Calculations on Tm6CoBi2 [P-62m] with r²SCAN yield an elastic shear modulus of 35 GPa and an E-modulus of 88 GPa. With r²SCAN+rVV10, we obtain for HfZr2Ge2 [P4/mbm] an elastic shear modulus of 91 GPa and an E-modulus of 224 GPa.